DFT results

* hydroxylated monoclinic HfO2(-111), with 2.3 terminal OH and 2.3 bridging OH per nm², band of the Hf-O stretch of O bonded to three Hf and Si (mixed with the skeletal bend at Si bonded to two Cl, two O and Si; one mode per cell) at the reacting site after the step O-H* + Si2Cl6 → O-Si(SiCl3)Cl2* + HCl (SiCl3 = trichlorosilyl), 1.3 nm² cell: DFT-PBEsol (remark: such values missed their lab check in r2SCAN+rVV10; the product may have lower forms; less sure, as it couples to atoms that were held) harmonic wavenumber 439 cm-1